According to r²SCAN, a silicon dangling bond backed by two Si and one Ge near the interface of SiO₂ on Si₀.₅Ge₀.₅(001) biaxially strained to Si (0.8 Å into the Si0.5Ge0.5 from interface 2, total charge 0, reaction: Si-H + H2O → Si-OH + H2) (remark: one path at one site in one model; only H's modes are counted; not checked against measurements) has a vibrational zero-point term in the forward activation barrier for ¹H of -0.141 eV, a change in forward barrier height due to zero-point energy, deuterated of -0.100 eV, a ΔZPE of the reverse barrier with hydrogen of -0.029 eV, a zero-point contribution to the barrier of the back reaction with deuterium of -0.020 eV, a ZPE correction to the reaction energy (H) of -0.112 eV and a zero-point vibrational energy (ZPVE) correction to the energy of reaction, deuterium case of -0.079 eV.

At the r²SCAN level, a regular Si-N bond near the Si₄O₅N₂/Si(001) interface (0.9 Å into the Si from interface 1, total charge 0, reaction: Si-N + H2 → Si-H + H-N) (remark: one path at one site in one model; only H's modes are counted; not checked against measurements) shows a vibrational zero-point term in the forward activation barrier for ¹H of -0.068 eV, a change in forward barrier height due to zero-point energy, deuterated of -0.048 eV, a ΔZPE of the reverse barrier with hydrogen of -0.118 eV, a zero-point contribution to the barrier of the back reaction with deuterium of -0.083 eV, a ZPE correction to the reaction energy (H) of 0.049 eV and a zero-point vibrational energy (ZPVE) correction to the energy of reaction, deuterium case of 0.035 eV.